DFT results

PBEsol gives CoGaRuZr in F4̄3m, No. 216 a V/N of 14.2 Å3/atom. PET-OMat-S (machine-learned potential) predicts that Bi₄Co₃IrTi₄ in P4̄3m, No. 215 (remark: without LO-TO splitting) has a highest optical phonon frequency at Γ of 269 cm-1. PET-OMat-S (machine-learned potential) gives Ge₂NiZr in P4/nmm, No. 129 a bulk modulus B_0 of 115 GPa. TPSS gives HfTaCSi in R3m a near-Fermi-level density of states (DOS, window half-width ≈ 0.2 eV) of 0.641 states/eV per atom and a mean Fermi velocity ⟨v_F⟩ of 3.973 10⁵ m/s. HSE06+D3(BJ) predicts that S₂Sm in Pbcm, No. 57 has a total magnetic moment per atom of 1.58 μB/atom. r²SCAN+rVV10 predicts that Mo8Cr in I4/mmm (+2% biaxial strain in the (001) plane) has a near-Fermi-level density of states (DOS, window half-width ≈ 0.2 eV) of 0.591 states/eV per atom and an avg. in-plane stress (+ = tension) of 10.45 GPa. HSE06 gives Lu3Cu3SeS5 in P31m (+3% shear strain between [1-100] and [11-20]) (remark: doubtful: the k-points may have missed a band edge, or a crossing of bands) an average electron effective mass of 0.72 m₀. PBEsol predicts that B₄GaN₃P₂ in R3m, No. 160 (remark: doubtful: the gap is so narrow that the bands may be crossed or inverted) has a computed band gap E_g of 0.13 eV.